Computed values

formula & symmetry & functional & result \\
\hline
InO2H & Pmn2_1 & the study of doping limits (r2SCAN, against HSE06's band edges) & n-type doping limit below the conduction-band bottom -0.36 eV \\
Cd4ZnSe5 & R3m & the study of doping limits (r2SCAN+rVV10, against HSE06's band edges) & n-type doping limit below the conduction-band bottom -0.62 eV; p-type doping limit above the valence-band top -0.25 eV; higher doping limit -0.25 eV \\
ScInSe2 & R-3m & the study of doping limits (r2SCAN, against HSE06's band edges) & n-type doping limit below the conduction-band bottom 0.90 eV; p-type doping limit above the valence-band top -0.91 eV \\
KGeON & Pca2_1 & the study of doping limits (r2SCAN+rVV10, against HSE06's band edges) & n-type doping limit below the conduction-band bottom 0.08 eV; p-type doping limit above the valence-band top 1.29 eV \\
Sn2CdBeP4 & I-4 & the study of doping limits (r2SCAN, against HSE06's band edges) & n-type doping limit below the conduction-band bottom 0.15 eV; p-type doping limit above the valence-band top 0.21 eV; lower doping limit 0.15 eV \\
AgAs2 & P2_1/c & the study of doping limits (r2SCAN, against HSE06's band edges) & n-type doping limit below the conduction-band bottom 0.21 eV; p-type doping limit above the valence-band top -0.46 eV; lower doping limit -0.46 eV \\
Na2PO3 & C2/m & the study of doping limits (r2SCAN, against HSE06's band edges) & n-type doping limit below the conduction-band bottom 2.403 eV; p-type doping limit above the valence-band top 2.42 eV \\
zincblende BeSe & F-43m & the study of doping limits (r2SCAN, against HSE06's band edges) & n-type doping limit below the conduction-band bottom 0.38 eV; p-type doping limit above the valence-band top -0.71 eV; higher doping limit 0.38 eV \\